Computed values

Zn9Al2Ga (P-1)
functional: vdW-DF3-opt1
remark: doubtful: it includes the strain energy of another functional's geometry
energy of mixing from Zn3Al and Zn3Ga in the C2/m structure: 1.370 meV/atom